Simulation summary

Compound; Symmetry; Theory; Remark; Energy of mixing from Sr3BPO3 and Ba3BPO3 in the P63/mmc structure [meV/atom]
BaSr2BPO3; P63mc; PBEsol+D3(BJ); doubtful: it includes the strain energy of another functional's geometry; -5.668